Computed values

the reaction CH3C(O)2CHC(CH3)O* + O* → CH3C(O)2CHC(CH2)O* + OH* on Mo(110) by rev-vdW-DF2 (remark: not checked against measurements) -> reaction energy for separately adsorbed reactants and products 0.59 eV
the reaction cyclo[CCHCHCHCHCH]* → cyclo[CCCHCHCHCH]* + H* on Ru(0001) by RPBE//rev-vdW-DF2 (remark: not checked against measurements) -> reaction energy for separately adsorbed reactants and products -0.09 eV